Calculated properties

We ran B3LYP-D4/C-PCM on the second intermediate in the aqueous cleavage of the Si-N bond of SiF2-NH in the ring SiF2NH(SiH2NH) (a cluster model of silicon nitride) by F⁻ (3 further explicit waters, etchant at 1 mol/L, associative path; at this point: adduct) and found that its Si-N distance (bond to the leaving group) is 1.722 Å.
When Pt substituting for Ge in α-quartz GeO2 (space group P3_121, trigonal) is calculated with DD-RSH-CAM (remark: this charge state isn't settled), the distance from the Pt atom to its nearest neighbour, O (charge +6) is 1.89 Å, the displacement of the Pt atom from the lattice site (charge +6) is 2.00 Å, the distance from the Pt atom to its nearest neighbour, O (charge +5) is 1.90 Å and the displacement of the Pt atom from the lattice site (charge +5) is 2.01 Å.
When Ta substituting for In in cubic ordered In0.25Al0.75As (space group P-43m, cubic) (chemically ordered alloy) is calculated with DD-RSH-CAM (remark: spin-orbit coupling matters here, and is left out; less sure for a partly filled d or f shell; a charge may not be stable), the transition level above valence band (0/-1) is 2.23 eV and the transition level below conduction band (0/-1) is 0.03 eV.
When Ni substituting for Al in cubic ordered AlSb0.125As0.875 (space group F-43m, cubic) (ordered alloy, 16e site, 3 As + 1 Sb neighbours at a mean 2.49 Å) is calculated with DD-RSH-CAM, the distance from the Ni atom to its nearest neighbour, As (charge 0) is 2.45 Å, the displacement of the Ni atom from the lattice site (charge 0) is 0.18 Å, the distance from the Ni atom to its nearest neighbour, As (charge -1) is 2.47 Å and the displacement of the Ni atom from the lattice site (charge -1) is 0.13 Å.
We ran RPBE//rev-vdW-DF2 on the dissociation of adsorbed TiCl into adsorbed Ti and Cl on the Al-terminated Al3Ti(110) surface precovered with 5.7 Al(CH3) per nm² (cell cross-section 1.4 nm^2) (remark: the layer rearranges into a lower form than its reference; an adsorbed state may be short-lived; the layer has a lower arrangement that the search missed; the search may have missed a lower arrangement of the layer; no saddle, and the path may rise further) and found that its energy of the proposed path's top above the separately adsorbed products is 0.61 eV.
When the reaction H2* → 2 H* on Al-terminated γ-TiAl(110) precovered with 10.2 CH3 per nm² (cell cross-section 1.37 nm^2) is calculated with r2SCAN+rVV10//rev-vdW-DF2 (remark: not checked against measurements; the surface itself rearranges; the layer rearranges into a lower form than its reference; the layer has a lower arrangement that the search missed; may include a further rebuilding of the surface; the slab's lower magnetic state isn't used), the reaction energy (each species adsorbed separately) is -1.68 eV.
We ran PBEsol ΔSCF on r2SCAN geometries on N substituting for P complexed with a H interstitial in Ga1 P1 (charge +1, atom: Ga with 1 N at 2.06 Å and 3 P at 2.35 to 2.40 Å, 2.1 Å from the defect) (remark: such values missed their lab check, which had only other elements; one k-point can split like atoms by about 0.3 eV) and found that its core-level Ga 2p binding-energy shift (relative to the perfect crystal) is 0.49 eV.
When Co(acac) adsorbed on Co/Si-terminated CoSi2(110) (acac: acetylacetonate) is calculated with r2SCAN+rVV10//rev-vdW-DF2 (remark: the same calculation in rev-vdW-DF2 missed its lab check), the formation energy (against Co(s), CH4(g), H2O(g) and H2(g)) is 3.68 eV.
When the second transition state in the aqueous cleavage of the Si-P bond of Si(OH)3-PH2 (a cluster model of phosphorus-doped silicon) by F⁻ (3 further explicit waters, etchant at 1 mol/L, associative path; at this point: Si-P breaks) is calculated with ωB97M-V/SMD//B3LYP-D4, the Si-P Wiberg bond order (bond to the leaving group) is 0.31, the intrinsic atomic orbital charge on the central Si is 1.87 e and the intrinsic atomic orbital charge on the leaving P is -0.56 e.
When an F atom (bonded to Ti of the surface; F-surface Ti 1.81 Å) of reacted NF3 (split into NO (with O from the slab, with no bond to the surface) and 3 × F (on Ti)) on clean anatase TiO2(101) (adsorbed at an areal density of 0.86/nm²) is calculated with PBEsol ΔSCF on r2SCAN+rVV10 geometries (remark: its lab check passed, but had no case like this; other products may be lower), the core-level F 1s binding energy (from the vacuum level of the adsorbate-free surface, calibrated to one measured line) is 689.47 eV.
When Mn on Ga's site in InGaZnO4 (space group P2/m) (Ga and Zn ordered in rows, charge -1, spin 5/2, about Cs symmetry, nucleus: In with 6 O at 2.15 to 2.22 Å, 3.63 Å from the atom with the most spin, mean of 2 alike) is calculated with DD-PBE0 on HSE06 geometries (remark: the isotropic part lacks core polarization), the isotropic ¹¹⁵In hyperfine coupling a is 10.1 MHz and the axial ¹¹⁵In hyperfine coupling b (A∥ = a + 2b) is 0.47 MHz.
We ran r2SCAN on r2SCAN+rVV10 geometries on a C atom (in C4H12NO3Si; bonded to 3 H and O) of the adsorbed product of the step O-SiMe2(NMe2)* + O3 → O-SiMe(NMe2)(OOOMe)* (earlier: SiMe2(NMe2)2 binds at O-H and loses NMe2 as HNMe2) on α-cristobalite SiO2(101) surface with 4.9 single silanol groups per nm² (adsorbed at an areal density of 0.61/nm²) (remark: the product may have lower forms) and found that its Bader charge of C (ground state) is 0.42 e, its Bader charge of C (with the core hole, counting its charge) is -0.64 e and its adsorbate's gain of Bader electrons with the core hole (which overstates the charge transfer) is 0.05.
We ran rev-vdW-DF2 on r2SCAN+rVV10 geometries on the reaction Si-O + H2S → Si-SH + H-O of one molecule with one Si-O bond in a-Si2N2O (site selected as typical, Si–O distance 1.64 Å, first shell of 1 O and 3 N for the attacked Si and 2 Si for the leaving O, Si–O–Si = 114°) (remark: barely checked against measurements; a learned potential made the glass; other bonds change too; probably about 0.2 eV too low, to judge by coupled cluster on molecules; the highest of 2 saddles; includes the molecule's move from another atom, where it may react more easily; the attacked bond doesn't fully break) and found that its activation barrier (from the molecule's lowest state beside the bond) is 1.92 eV.
We ran ωB97M-V on a saddle from the learned potential OrbMol-v2 on the protolytic elimination of HBr from Ta(NH2)3Br2 + NH3 to form Ta(NH2)4Br in the gas phase (remark: not checked against measurements; DFT didn't confirm this saddle) and found that its transition-state electronic energy relative to the separated reactants (singlet path) is 45.5 kJ/mol.
When P on B's site at the P core of the 30° Shockley partial in cubic B1 P1 (space group F-43m, cubic) (Burgers vector 1/6⟨112⟩, line along ⟨110⟩, glide plane (111), core structure: glide set, with its core atoms paired along the line, one defect per 12.8 Å of line) is calculated with HSE06 on r2SCAN geometries (remark: the same calculation in r2SCAN missed its lab check in Si), the binding energy to the dislocation (positive if they attract, Fermi level 0.16 eV above the valence band) is -0.06 eV and the binding energy to the dislocation (positive if they attract, Fermi level 1.68 eV above the valence band) is 1.89 eV.
When C on Si's site next to Cl on C's site in 4H-SiC (space group P63mc) (on the hexagonal site of C and the quasi-cubic site of Si, net spin 1 μB at charge 0 and 0 μB at charge -1) is calculated with DFT (r2SCAN) (remark: the same atoms are lower as another defect; depends on the cell's size; such energies were too low in their lab check), the vertical photoionization energy (electron release from charge -1) is 0.63 eV and the vertical emission energy if radiative (hole capture at charge -1) is 1.97 eV.
When [Mn(C2H5O7P2)(OH)(H2O)3]- in aqueous media (octahedral, quintet, ligand bound by 2 phosphoryl O, protonated at alcohol O and phosphoryl O; ligand, in any protonation state: 1-hydroxyethane-1,1-diphosphonate) is calculated with B3LYP-D4/C-PCM with no outer waters, the highest harmonic wavenumber is 3815 cm-1.
When a C atom (in C6H18N3O3Zr; bonded to 3 H and N; one of 5 alike) of the adsorbed product of the step O-Zr(NMe2)3* + O3 → O-Zr(NMe2)2(NMeCH2-OOOH)* (earlier: Zr(NMe2)4 binds at O-H and loses NMe2 as HNMe2) on hydroxylated m-ZrO2(-111) slab with 4.5 bridge-bonded OH per nm² of surface (adsorbed at an areal density of 0.75/nm²) is calculated with PBEsol ΔSCF on r2SCAN+rVV10 geometries (remark: not checked against measurements; the product may have lower forms), the core-level C 1s binding-energy shift (relative to C bonded to 3 H and N in gaseous Zr(NMe2)4, a mean over 8 such atoms) is -0.43 eV.
We ran optB86b-vdW on r2SCAN geometries on Mn_i diffusion in hexagonal Zr (space group P6_3/mmc, hexagonal) (remark: the same calculation in r2SCAN missed its lab check) and found that its energy of the highest saddle above the substitutional guest is 0.78 eV.
We ran DFT (r2SCAN) on Cr on La's site in hexagonal La2O3 (space group P-3m1) (net spin 5 μB at charge -2 and 4 μB at charge -3) (remark: one charge is never the lowest (negative U); the spin is unsure; it has rearranged away from the named sites; one vibration describes it poorly; from an extrapolated curve; such barriers missed their lab check, and real ones can be far lower) and found that its classical capture barrier from the configuration-coordinate curves (electron capture at charge -2) is 0.22 eV and its Marcus capture barrier (electron capture at charge -2) is 0.15 eV.
When polar Pca2₁ Hf0.25Zr0.75O2 containing Ga on 12.5% of cation sites together with compensating O-site vacancies on 3.12% of O sites (0 GPa, Zr21Hf7Ga4O62 quasirandom supercell, single configuration, single domain, 1-axis on the long axis, 3-axis on the polarization vector as defined from cubic fluorite) is calculated with r2SCAN+rVV10 (remark: not checked against measurements; the polar phase is strongly distorted), the elastic constant C11 is 304 GPa, the elastic constant C22 is 360 GPa, the elastic constant C33 is 366 GPa, the elastic constant C23 is 125 GPa, the elastic constant C13 is 93 GPa and the elastic constant C12 is 124 GPa.
When a Ga atom (neighbours O at 1.82, 1.95, 2.05 and 2.18 Å; H at 1.54 Å; nearest metal Ga at 2.74 Å; 1.54 Å from the defect) at an O vacancy holding one H (charge -1; as H on metal; the missing O was bonded to 1 In and 2 Ga; nearest metals Ga at 1.5 Å, In at 1.6 Å, Ga at 2.3 Å, Ga at 3.3 Å and In at 3.4 Å) in amorphous In-Ga oxide (In:Ga = 1:2) is calculated with HSE06 ΔSCF on r2SCAN geometries (remark: not checked against measurements; a learned potential made the glass; metals trap two of the electrons, and in HSE06 such forms are almost never as stable as charge +1; without the cell's charged background, about 0.2 eV higher per unit of positive charge), the core-level Ga 2p binding-energy shift (relative to its element's mean in the defect-free film) is 0.08 eV.
When the gas-phase dissociation MnCp(CO)2(CNMe)⁺ → Mn(CO)2(CNMe) + Cp⁺ (CNMe: methyl isocyanide) is calculated with ωB97M-V//ωB97X-D3(BJ) (remark: not checked against measurements; the double hybrid and the other functionals disagree), the dissociation energy at 0 K is 6.32 eV.
When the etch reaction CoO(s) + 2 HCl(g) + 2 CO(g) → CoCl2(CO)2(g) + H2O(g) of CoO(s) (space group Fm-3m) is calculated with RPBE//r2SCAN+rVV10 (remark: only r2SCAN+rVV10 has a lab check's verdict; another spin state is close in energy), the overall reaction energy per atom removed is -2.14 eV.